Al$_{2}$PSb [Cm, No. 8]
functional: HSE06@PBE
theoretical electronic band gap: 1.06 eV